First-principles data

crystal; symmetry; case; theory; result
tetragonal TlAl7P8S32(100); I-4; -; HSE06, as a correction to r2SCAN+rVV10; "IP (HSE06, most stable facet) 7.42 eV; HSE06 electron affinity 4.38 eV"
MoSi2-type Au2Al(110); -; slab: large; r2SCAN; E_ads(F) from r2SCAN -1.23 eV